| crystal | case | theory | remark | result |
|---|---|---|---|---|
| gas-phase reaction Ti(OMe)4(NH2Me) → Ti(OMe)4 + MeNH2 | - | a collision-limit estimate on r²SCAN-D4//PBE0-D3(BJ) | not checked against measurements; at the collision or kT/h limit | common logarithm of an upper bound on the high-pressure-limit rate constant in s⁻¹ at 300 °C 13.1 |
| zincblende indium phosphide | point defect Au_In, total magnetic moment 1 μB for q = -1 and 0 μB for q = -2 | HSE06 hybrid DFT | from an extrapolated curve; such barriers missed their lab check, and real ones can be far lower | classical thermal barrier for hole capture from the 1D configuration-coordinate model, starting charge state -2 0.95 eV |